Computed values

Crystal; Space group; System; Functional; Remark; Result
CdAlSiP3; P21; -; hybrid DFT (HSE06); -; calculated band gap 2.37 eV
(210) B4AsP3 surface; Pmn21; -; DFT (r2SCAN); -; surface energy 1.48 J/m2
(0001) LiTaO2 surface; P63/mmc; -; DFT (r2SCAN); may be polar; surface energy 2.17 J/m2
HgZn3Si21P3; P-3m1; -; r2SCAN+rVV10; -; formation energy -0.05 eV/atom
Ca2MgMoO6; P21/c; -; DFT (r2SCAN); -; bulk modulus 149 GPa
Sr6Mn2Fe2O13; Cmmm; -; DFT (r2SCAN); -; "density 5.32 g/cm³; energy above competing phases 10 meV/atom; cohesive energy 5.38 eV/atom"
CaNiSi2; Cmcm; (100) surface, no spin; DFT (PBEsol); -; work function 3.70 eV
KBa2Au4; I-42d; (301) surface; DFT (r2SCAN); -; surface energy 0.43 J/m2